Calculated properties

With DD-PBE0 on HSE06 geometries, we obtain for F on O's site next to Sr on Zr's site in monoclinic ZrO2 (space group P21/c) (charge 0, spin 1/2, on the O site with 3 Zr at a mean 2.09 Å, about C1 symmetry, nucleus: Zr with 7 O at 2.04 to 2.31 Å, 3.94 Å from the atom with the most spin) (remark: this charge is never the stable one; the isotropic part lacks core polarization) an axial ⁹¹Zr hyperfine coupling b (A∥ = a + 2b) of -3.96 MHz.
Calculations on a Zn atom (bonded to 2 C, and to O and Hf of the surface) of intact adsorbed ZnMe2 on hydroxylated monoclinic HfO2(-111), with 2.3 terminal OH and 2.3 bridging OH per nm² (coverage 0.76 per nm²) with PBEsol ΔSCF on r²SCAN+rVV10 geometries (remark: not checked against measurements) yield a core-level Zn 2p3/2 binding-energy shift (relative to Zn bonded to 2 C in gaseous ZnMe2) of -1.95 eV.
Calculations on the reaction CH3NC* → CH3N* + C* on Sc/Si-terminated ScSi(010) (axes c < a < b) with harmonic transition-state theory on RPBE//rev-vdW-DF2 yield a log10 of the forward rate constant in s⁻¹ (200 °C) of -0.5, a log10 of the forward rate constant in s⁻¹ (300 °C) of 1.8, a log10 of the forward rate constant in s⁻¹ (400 °C) of 3.4 and a log10 of the backward rate constant in s⁻¹ (300 °C, per site at unit coverages) of 9.4.
Calculations on a pair made of an interstitial hydrogen atom and a tantalum substitutional on hafnium in ordered Hf$_{0.5}$Zr$_{0.5}$O$_2$ (space group Pc) (polar orthorhombic phase, Hf and Zr in alternate (001) planes, charge -1, C1 symmetry, local vibrational mode: the 2nd highest of 3) with RPBE at r²SCAN's lattice yield a harmonic wavenumber of 1413 cm-1.